Simulation summary

Task: estimate the r2SCAN+rVV10 result for MgHgCd2S4 [I-42m].
Answer: modulus of rigidity (G) 16 GPa and elastic modulus 45 GPa

Task: estimate the r2SCAN+U result for Na₂MnGeF₆ [R3, no. 146].
Answer: incompressibility 51 GPa